Calculated properties

Calculations on rhombohedral Ag2MnTeO6 in No. 146 with r2SCAN+U yield a magnitude of the Mn spin magnetic moment with spin-orbit coupling of 2.69 Bohr magnetons and a net spin magnetisation including spin-orbit coupling of 3.00 μB per formula unit.

Calculations on orthorhombic InCmS3 in No. 26 with r²SCAN yield a magnitude of the Cm spin magnetic moment with spin-orbit coupling of 6.55 Bohr magnetons.

With r²SCAN, we obtain for tetragonal NiPt5Cu4 in No. 123 a magnitude of the Ni spin magnetic moment with spin-orbit coupling of 1.04 Bohr magnetons and a net spin magnetisation including spin-orbit coupling of 1.67 μB per formula unit.

Calculations on La2NiIr4Sn3 in P-4m2 with r²SCAN yield a magnitude of the Ni spin magnetic moment with spin-orbit coupling of 0.57 Bohr magnetons.